First-principles data

normal Si-Si bond in the near-interface region of SiO2 on (001)-oriented Si (model 3), 1.5 Å from interface 1 into the Si, bonds to 1 O and 3 Si by TASK (remark: one site in one model; one charge is only metastable; the same calculation in HSE06 missed its lab check) => transition level above valence band of Si (+2/0) -1.11 eV
N_Si at a Si dangling-bond site backed by three Si atoms near the Si(001)/HfO2 interface, at a depth of 0.7 Å in Si, measured from interface 2 between its lower (001) face and HfO2 by DFT-r2SCAN (remark: one site in one model; one charge is only metastable; its depth differs with its charge; the same calculation in HSE06 missed its lab check) => transition level above valence band of Si (0/-1) 1.24 eV, transition level above valence band of Si (0/-2) 0.92 eV
interstitial H near the Si4O5N2/Si(001) interface, bonded to 1 N (charge +1) or 1 Si (charge -1), 0.9 Å into Si from interface 2 by TASK (remark: one site in one model; its depth differs with its charge; the same calculation in HSE06 missed its lab check) => transition level above valence band of Si (+1/-1) 0.67 eV
V_O near an interface of HfO2/SiO2/Si(001), 2.1 Å into the amorphous SiO2 from interface 2, the first interface of SiO2 with HfO2, at a site bonded to 2 Si by HISS (remark: one site in one model; includes a wider rearrangement of the stack; the same calculation in HSE06 missed its lab check) => transition level above valence band of Si (+2/0) 0.05 eV
V_N near the Si3N4/Si(001) interface, 2.4 Å deep in the a-Si3N4 layer measured from interface 1, bonded to 3 Si by HISS (remark: one site in one model; includes a wider rearrangement of the stack; not converged with the cell's size; the same calculation in HSE06 missed its lab check) => transition level above valence band of Si (+1/-1) 1.13 eV
an O vacancy near the interface of Hf0.5Zr0.5O2/SiO2 on Si(001), 0.9 Å into the amorphous Hf0.5Zr0.5O2 from interface 3, the second interface of SiO2 with Hf0.5Zr0.5O2, at a site bonded to 1 Si + 2 Zr by DFT-HSE06 (remark: one site in one model; one charge is only metastable; the glass itself may hold the carrier; this method missed its lab check) => transition level above valence band of Si (+1/0) -0.32 eV, transition level below conduction band of Si (+1/0) 1.44 eV, transition level above valence band of amorphous Hf0.5Zr0.5O2 (+1/0) 2.96 eV, transition level below conduction band of amorphous Hf0.5Zr0.5O2 (+1/0) 2.35 eV, transition level above valence band of amorphous SiO2 (+1/0) 3.54 eV, transition level below conduction band of amorphous SiO2 (+1/0) 3.93 eV